Compound & Symmetry & System & Functional & Atomic volume [Å^3/atom] \\
\hline
pyrite-type SiN₂ & - & under uniaxial strain of +1.5% in the [110] direction & DFT (PBEsol) & 7.4 \\
Cu6Zn2N & Fm-3m & - & HSE06 hybrid DFT & 12.1 \\
tetragonal Ga₂SbAs & I4̄2d, No. 122 & - & DFT-LDA & 24.9 \\
KRb3Ag2Sb2 & Pm & - & r2SCAN meta-GGA & 37.1 \\